DFT results

Formula; Symmetry; System; observed; Functional; Remark; Result
tetragonal Au4Pt; I4/m; neutral Au vacancy (VAu), 30-atom simulation cell; -; OFR2; -; density of electronic states g(E) within roughly 0.4 eV on either side of the Fermi level 0.380 states/eV per atom
tetragonal MnMoTa2; P4/mmm; (110) face, thickness t = 11.0 Å; -; DFT (r2SCAN); -; "average distance from each atom to its closest neighbor 2.625 angstrom; film thickness t from the outermost nuclear positions 9.011 angstrom; shortest nearest-neighbor distance 2.506 angstrom"
tetragonal ordered Y4Ge2.5Sn0.5; I-4; -; -; r2SCAN+SOC; -; density of electronic states g(E) within roughly 0.4 eV on either side of the Fermi level 0.386 states/eV per atom
tetragonal Sn3AlIr4La2; P-4m2; -; -; hybrid DFT (HSE06); -; density of electronic states g(E) within roughly 0.4 eV on either side of the Fermi level 0.500 states/eV per atom
tetragonal Al2ScLa; P4/mmm; (110) face, thickness t = 5.0 Å; -; DFT (LDA); -; density of electronic states g(E) within roughly 0.2 eV on either side of the Fermi level 0.852 states/eV per atom
monoclinic Zr2SnSTe4Se; Cm; -; -; AM05; -; density of electronic states g(E) within roughly 0.4 eV on either side of the Fermi level 0.458 states/eV per atom
NaZr2AsTe2; R-3m; -; -; r2SCAN+SOC; -; density of electronic states g(E) within roughly 0.4 eV on either side of the Fermi level 0.297 states/eV per atom
B20 nickel monosilicide; -; Co atom occupying a Ni lattice site (CoNi), 12.5% Co-doped; -; DFT (LDA); -; density of electronic states g(E) within roughly 0.4 eV on either side of the Fermi level 0.340 states/eV per atom
hexagonal In2PtY6; P-62m; Zr atom occupying an Y lattice site (ZrY) (14-fold site), sublattice concentration 1/18; -; DFT (PBEsol); -; substitution energy 0.31 eV
La2NiRuO6; P21/c; -; -; DFT (r2SCAN); -; highest spin magnetic moment among all atomic sites 1.659 Bohr magnetons
orthorhombic CuRb2Cl2Br2; Cmce; (100) face, thickness t = 8.1 Å; -; DFT (PBEsol); -; electron affinity χ 4.59 eV
orthorhombic Ta2O5 (tantala); Cmmm; Mo atom occupying a Ta lattice site (MoTa), 12.5% Mo-doped; Ta2O5 (phase not stated): band gap = 4.0 eV (n-type); DD-RSH-CAM; doubtful: the cells may differ in a second way, such as a distortion that only some of them made, so their differences needn't come from the stated change; "calculated largest spacing between adjacent energy levels near the Fermi level 3.474 eV; calculated energy gap between occupied and unoccupied states 3.474 eV"
ThCl4; I41/a; (101) surface, 11.5 Å film; -; hybrid DFT (HSE06); -; electron affinity χ 3.62 eV
La3B2N4; -; (100)-oriented slab, ca. 7 Å thick; -; DFT (PBEsol); -; "a-axis lattice constant 6.365 angstrom; b lattice parameter 10.91 angstrom; average distance from each atom to its closest neighbor 1.774 angstrom; thickness d from the bottommost to the topmost atom 5.633 angstrom"
Cu2SnSiF12; P-1; -; -; hybrid DFT (HSE06); doubtful: the cells may differ in a second way, such as a distortion that only some of them made, so their differences needn't come from the stated change; calculated energy gap 3.99 eV
orthorhombic NbTiSi; Ima2; -; -; RPA@r2SCAN; -; ΔEf -0.64 eV per atom